DFT results

Crystal, Space group, Case, Functional, Remark, Result, experimental value
tetragonal Pd8Al, No. 139, -, MEAM (force field), -, mean atomic volume 14.3 Å3/atom, -
tetragonal WNi3Zn2, No. 123, "(110) surface plane, 3.8 Å film", HSE12s, -, calculated band-gap energy 0.00 eV, -
orthorhombic IrNiGe2, No. 26, -, HSE06, -, density of states within about 0.4 eV of the Fermi energy 0.219 states/eV per atom, -
tetragonal Sc5Ru4Pt, No. 123, -, r²SCAN, -, E_form -0.78 eV per atom, -
tetragonal CsTl3Cd2Ti2O8, No. 81, -, BEEF-vdW, -, hole effective mass mh* harmonically averaged over directions 1.740 mₑ; 50th-percentile optical transition energy 5.947 eV, -
hexagonal Sc3CoAl3Sn2, No. 189, "(10-10) surface plane, 12.0 Å film", r²SCAN+rVV10, -, density of states within about 0.2 eV of the Fermi energy 0.528 states/eV per atom, -
La2CuO4, Cmce, "Mn substituting for Cu, 1 in 4", LDA, -, density of states within about 0.4 eV of the Fermi energy 0.126 states/eV per atom; DOS spin polarization near EF 20.85 %; M_tot per cell 4.238 Bohr magnetons; largest local magnetic moment (spin contribution) 3.814 Bohr magnetons, -
rhombohedral Mn2ZnC, No. 166, "(11-20) surface plane, 5.6 Å film", PBEsol, -, specific surface energy 2.39 J/m², -
chalcopyrite silver gallium selenide, No. 122, "C_Se, 1 in 16", r²SCAN, -, calculated widest band gap in the vicinity of the Fermi level 0.703 eV; calculated HOMO-LUMO gap 0.107 eV, "undoped AgGaSe2 (chalcopyrite, I-42d): band gap = 1.8 eV (298 K)"
rhombohedral CaCuZnAl, No. 160, "(11-20) surface plane, 6.4 Å film", r²SCAN+D3(BJ), -, electron work function 4.02 eV, -
monoclinic Ag2CdSnS3Se, No. 8, -, PBEsol+D3, doubtful: it includes the strain energy of another functional's geometry, E_form -0.36 eV per atom, -
monoclinic Mg5HgO6, No. 12, -, MACE-MPA-0+D3(BJ) (machine-learned potential), -, bulk elastic modulus 151 GPa, -
Hf4Ti2SiGe3, Cm, -, r²SCAN, -, E_form -0.65 eV per atom, -
monoclinic Sb2Te2Se, No. 8, -, BEEF-vdW, -, E_form -0.17 eV per atom, -
cubic PdNiZnIn, No. 216, -, r²SCAN, -, mean atomic volume 14.7 Å3/atom, -
rhombohedral VB3, No. 166, "(11-20) surface plane, 4.4 Å film", PBEsol, -, specific surface energy 3.45 J/m², -
tetragonal VTaMo2O10, No. 99, -, WC, -, density of states within about 0.4 eV of the Fermi energy 0.264 states/eV per atom; DOS spin polarization near EF -5.44 %; largest local magnetic moment (spin contribution) 0.706 Bohr magnetons, -
orthorhombic Sr4SnSiO8, No. 22, -, r²SCAN, -, density 4.490 g/cc; average distance from each atom to its closest neighbor 1.993 angstrom; a 6.673 angstrom; lattice parameter b 10.61 angstrom; c lattice constant 13.06 angstrom; mean interatomic distance between silicon and its 4 nearest neighbouring atoms 1.660 angstrom, -
Ta3Mo2, R-3m, "neutral Ta vacancy (next to 6 Mo and 8 Ta), 35-atom cell", r²SCAN+D3(BJ), -, density of states within about 0.4 eV of the Fermi energy 0.803 states/eV per atom, -
trigonal Ti3Ta3C4Si2, No. 164, "neutral C_i, 48-atom cell, from the pure elements", r²SCAN+SOC, doubtful: it includes the strain energy of another functional's geometry, formation energy 0.32 eV, -
cubic HfNiGe, No. 216, -, r²SCAN, -, a 5.819 angstrom, -
orthorhombic Pb2SnS3, No. 59, "(010) surface plane, 12.4 Å film", LDA, -, conduction band minimum below the vacuum level 3.53 eV, -
SrHfO3, R-3c, "neutral Hf vacancy, 30-atom cell", PBEsol, -, M_tot per cell 4 Bohr magnetons, -
CdZn2STe2, Imm2, "Cl substituting for S, 1 in 5", r²SCAN, -, calculated widest band gap in the vicinity of the Fermi level 1.240 eV; calculated HOMO-LUMO gap 0.000 eV, -